- ScHf8TiN12(011) slab (C2/m): DFT (LDA) WF 3.31 eV